First-principles data

## YbNiC$_2$ [Amm2, No. 38], (010) facet, 4.5 Å film
MACE-MPA-0 (machine-learned potential) results
E$_{surf}$: 2.2 J/m²